With HSE06, we obtain for the nitrogen-vacancy pair (N$_\text{Si}$–V$_\text{Si}$) in diamond cubic Si (charge 0, spin 1/2, about Cs symmetry, nucleus: Si with 3 Si at 2.36 to 2.48 Å, 3.65 Å from the atom with the most spin, mean of 2 alike) (remark: the isotropic part lacks core polarization) a smallest-magnitude principal value of the ²⁹Si hyperfine tensor of -36.4 MHz, an intermediate-magnitude principal value of the ²⁹Si hyperfine tensor of -38.2 MHz and a ²⁹Si HF tensor principal value A$_{ii}$ (largest in magnitude) of -44.7 MHz.
With HSE06, we obtain for the carbon-oxygen pair (C$_\text{N}$–O$_\text{i}$) in β-Si$_3$N$_4$ (charge 0, spin 1/2, on the N site with 3 Si at a mean 1.74 Å, about Cs symmetry, nucleus: Si with 3 N at 1.71 to 1.74 Å and 1 C at 1.85 Å, 2.4 Å from the atom with the most spin) (remark: the isotropic part lacks core polarization) a smallest-magnitude principal value of the ²⁹Si hyperfine tensor of 4.34 MHz, an intermediate-magnitude principal value of the ²⁹Si hyperfine tensor of 5.60 MHz and a ²⁹Si HF tensor principal value A$_{ii}$ (largest in magnitude) of 7.15 MHz.
With HSE06, we obtain for iron on the silicon site (Fe$_\text{Si}$) in 4H-SiC (4H polytype, charge -1, spin 5/2, on the hexagonal site of Si, about C3v symmetry, nucleus: Si with 4 C at 1.85 to 1.89 Å, 3.09 Å from the atom with the most spin, mean of 3 alike) (remark: the isotropic part lacks core polarization) a smallest-magnitude principal value of the ²⁹Si hyperfine tensor of -3.42 MHz, an intermediate-magnitude principal value of the ²⁹Si hyperfine tensor of -3.70 MHz and a ²⁹Si HF tensor principal value A$_{ii}$ (largest in magnitude) of -5.35 MHz.
With HSE06, we obtain for carbon on the oxygen site (C$_\text{O}$) in α-quartz SiO$_2$ (charge +1, spin 1/2, about C1 symmetry, nucleus: Si with 4 O at 1.59 to 1.64 Å, 4.24 Å from the atom with the most spin) (remark: this charge is never the stable one; the isotropic part lacks core polarization) a smallest-magnitude principal value of the ²⁹Si hyperfine tensor of -8.11 MHz, an intermediate-magnitude principal value of the ²⁹Si hyperfine tensor of -8.13 MHz and a ²⁹Si HF tensor principal value A$_{ii}$ (largest in magnitude) of -10.6 MHz.